- Y21Se12Cl2 (space group #147), far pair: DFT-r2SCAN d_min(Cl–Cl) 6.738 angstrom
- Ti8Ta2Al4C5Cl (space group #8), far pair: DFT-r2SCAN d_min(Cl–Cl) 7.467 angstrom